{"formula": "tetragonal RhPt₂Zn₃", "sg": "#123", "xc": "BEEF-vdW", "lowest optical phonon at the zone centre (negative if imaginary) [cm⁻¹]": 75.63}